Simulation summary

Compound	Symmetry	Case	Method	Remark	Result
HgZn₃S₃Te	R3m, #160	-	PBEsol	-	formation energy -0.50 eV per atom
Ir3Co	I4/mmm	-2% uniaxial strain along [001]	LDA	doubtful	energy relative to the unstrained cell 7.800 meV/atom; uniaxial stress, positive in tension -9.599 GPa
InLiO₂	P6₃/mmc, #194	at the lattice parameters of YLiO₂	SCAN	-	mean electron effective mass 0.30 electron masses
IrCuC₄	Cmmm, #65	-	r2SCAN+rVV10	-	formation energy 2.11 eV per atom